Calculated properties

- AuIn6Sr2 in P-3m1, silver at the indium position (Ag_In), 1 in every 36 substituted: r2SCAN near-Fermi-level density of states (DOS, window half-width ≈ 0.4 eV) 0.481 states/eV per atom
- Au2Cu3InSn6 in Cm: HSEsol near-Fermi-level density of states (DOS, window half-width ≈ 0.4 eV) 0.299 states/eV per atom
- MoNb4W5 in P4/mmm, (101) slab, 12.5 Å thick film: optPBE-vdW theoretical band-gap energy 0.00 eV
- Cd4GeO16Sn5 in P-1, neutral oxygen vacancy (V_O) (site 4 of 8), relative to the pure elements, supercell of 52 atoms: LDA (remark: doubtful: it includes the strain energy of another functional's geometry) E_form 3.82 eV
- AlCuW in P3112, (0001) slab, 8.5 Å thick film: HSE06 theoretical band-gap energy 0.00 eV
- O6ScSr2Zr in P21/c, (010) slab, 11.6 Å thick film: PBEsol WF 6.36 eV
- BeCdP4Sn2 in I-4: HSE06 V/N 22.4 Å³/atom
- AlCu in P21/m, (010) slab, 6.0 Å thick film: r2SCAN specific surface energy 1.48 J/m²
- Co2Pt7 in Fmmm: r²SCAN-L magnetic moment 0.69 Bohr magnetons per atom
- half-Heusler RhSbTh: HSE06 theoretical minimum direct band gap 1.692 eV
- BeHg2ZnSeTe3 in Pm: r2SCAN average electron effective mass 0.08 m_0
- MoV4, (0001) film, ~9 Å thick ({111} of the parent cubic lattice): PBEsol near-Fermi-level density of states (DOS, window half-width ≈ 0.2 eV) 1.514 states/eV per atom